We ran RPBE//rev-vdW-DF2 on Rh(acac)(CO)$_{2}$* → Rh(acac)(CO)* + CO* on Rh(111) (Al precoverage 11.4 nm⁻²) (1.57 nm² cell, acac: acetylacetonate) (remark: the surface itself rearranges; a bond is so stretched that an adsorbate may be little more than its pieces; it may split as it lands; the layer has a lower arrangement that the search missed; the search may have missed a lower arrangement of the layer) and found that its activation energy from the adsorbed reactant is 0.85 eV.